DFT results

InGaZnO4 in a low-density amorphous state at 4.75 g/cm³, O atom (bonded to 1 In and 2 Ga at 1.84 to 2.14 Å), pristine structure from quench run 3 | r²SCAN with semicore states (remark: such values missed their lab check; a learned potential made the glass) | quadrupole coupling C_Q of ¹⁷O: 4.35 MHz